DFT results

When an O atom (bonded to 2 In, 1 Ga and 1 Zn; 2.53 Å from the defect) at an O vacancy (charge 0; the missing O was bonded to 3 In and 1 Zn; nearest metals Zn at 1.6 Å, In at 1.6 Å, In at 2.3 Å, In at 2.5 Å and Ga at 3.6 Å) in amorphous InGaZnO4 is calculated with HSE06 on r2SCAN geometries (remark: such values missed their lab check; a learned potential made the glass), the ¹⁷O QCC (C_Q) is 3.01 MHz.